| Formula | Space group | Theory | E_form [eV atom⁻¹] |
|---|---|---|---|
| CeCdSn2 | P4/mmm, No. 123 | r²SCAN | -0.53 |
| CuNbO3Cl | P-1, No. 2 | r²SCAN | -1.95 |
| Cu2F3 | P-1, No. 2 | r2SCAN+U | -1.58 |
| Mn5Ge3B | P6_3/mcm, No. 193 | r²SCAN | -0.18 |
| TiW3 | Immm, No. 71 | r²SCAN | -0.06 |
| Ce3Sn7 | Cmmm, No. 65 | r²SCAN | -0.63 |
| CsAgCl4 | C2/c, No. 15 | r2SCAN+rVV10 | -1.16 |
| CsLiMnI4 | P2_1/m, No. 11 | r2SCAN+U+rVV10 | -1.24 |